compound & system & functional & remark & result \\
\hline
c-silicon & nearest-neighbor Au_Si–Te_Si pair, in its lowest form at each charge & DD-r2SCAN & - & P_min (q = -1, EF at VBM), lowest principal value of the elastic dipole tensor Pij (P > 0 for expansion) 8.8 eV; middle principal elastic dipole moment at charge -1, Fermi level at VBM (sign convention: positive expands the crystal) 10.3 eV; largest elastic dipole eigenvalue at charge -1, Fermi energy at the valence-band maximum (positive if the lattice expands) 10.3 eV \\
c-boron nitride & point defect Feᵢ, in the lowest form on its migration path & r2SCAN & a rival form or path lies close; not checked against measurements & minimum principal component of the elastic dipole tensor for q = 0 (positive = expansive) 25.3 eV; intermediate eigenvalue of the elastic dipole tensor in charge state 0 (positive for lattice expansion) 48.1 eV; elastic dipole tensor, max. principal value (q = 0, > 0 for expansion) 48.1 eV \\